Simulation summary

Formula	Space group	System	Theory	Remark	Result	measured
InI2Br	P1	-	r²SCAN+rVV10	-	nearest neighbours (In–Br) 2.72 Å; nearest neighbours (In–I) 2.90 Å	-
In2SbP	I-42d	(001) surface, ending in half a plane of In over SbP	r²SCAN+rVV10	-	calculated gap at face 0.48 eV	-
TiCl2	P-3m1	-	r²SCAN+U+rVV10	-	layer thickness between outermost nuclei 2.80 Å; layer strain when freed 0.0 %; layer spacing in the crystal 5.79 Å; shortest contact between layers 3.68 Å	-
Y3Ir2	I4/mcm	-	r2SCAN	-	calculated band gap 0.0 eV	band gap 0 eV (a metal, no gap)
Zr3GeO8	I-42m	aluminum-for-germanium substitution	HSE06	-	transition level above valence band (+1/-1) 1.03 eV; transition level below conduction band (+1/-1) 4.69 eV	-
SrPd2GaAl intermetallic	P4/nmm	(100) surface, terminated by SrPd2GaAl over SrPd2GaAl	r2SCAN	-	work function 3.7 eV	-
Mn2VGa	Fm-3m	(110) surface, ending in Mn2VGa over Mn2VGa	r2SCAN	-	surface energy 1.7 J/m2	-
ThNiSn intermetallic	F-43m	(110) surface, terminated by ThNiSn over ThNiSn	r2SCAN	-	tensile surface stress averaged over directions 1.5 N/m	-
tungstenite (tungsten disulfide)	P6_3/mmc	complex formed by an oxygen-for-sulfur substitution and a niobium-for-tungsten substitution	HSE06	-	binding energy (positive if they attract) (Nb_W(-1) + O_S(0) → Nb_W–O_S(-1)) 0.19 eV	-
K3AlP2 (potassium aluminum phosphide)	P-1	phosphorus vacancy, 2i, frac. coords. 0.41 0.41 0.96, growth conditions minimizing the defect's E_form	r²SCAN+rVV10 with HSE06 band edges	further charges may be stable	formation energy with Fermi level in mid gap 0.83 eV	-
YSbS3	P2_1/m	manganese-for-antimony substitution	r²SCAN+rVV10 with HSE06 band edges	further charges may be stable	unpaired electrons (charge -1) 5	-
CaCuP2O7	P21/c	neutral Cu vacancy, Cu-rich	r2SCAN	-	formation energy 4.0 eV	-
barium orthogermanate (Ba2GeO4)	P2_1/c	(010) surface, terminated by half a layer of Ba2O2 over Ba, 2 O, GeO, GeO, 2 O, Ba and Ba2O2, from the bulk band edges	r2SCAN	-	ionization potential 4.6 eV	-
MgHg2Te3 (magnesium mercury telluride)	Cmc2_1	(010) surface, terminated by MgHg2Te3 over MgHg2Te3	r²SCAN+rVV10	-	surface energy 0.3 J/m2	-
thallium antimony telluride (TlSbTe2)	R-3m	(10-14) surface, terminated by Te over TlSb, from the bulk band edges	HSE06	-	ionization potential 4.4 eV	-
KMgP (potassium magnesium phosphide)	P4/nmm	(101) surface, terminated by K over Mg	r2SCAN	-	calculated gap at face 1.79 eV	-